Simulation summary

## Si(111) with a monolayer of H in on-top sites (one per top-layer Si), recoil ejection of SiH from the surface, kick 25° from the outward normal at a random open azimuth to the group SiH as a whole, which has 3 Si-Si bonds to the surface and whose Si lies 1.50 Å below the highest atom, 1.15 nm² cell at 0 K, one trajectory after a recoil of 10.03 eV
r2SCAN molecular dynamics results
magnetic moment within the SiH's atomic spheres (at 7.88 fs): 0.00 μB
magnetic moment within the SiH's atomic spheres (at 15.02 fs): 0.00 μB
magnetic moment within the SiH's atomic spheres (at 24.85 fs): 0.07 μB
magnetic moment within the SiH's atomic spheres (at 37.5 fs): 0.03 μB
magnetic moment within the SiH's atomic spheres (at 52.21 fs): 0.06 μB
magnetic moment within the SiH's atomic spheres (at 71.81 fs): 0.23 μB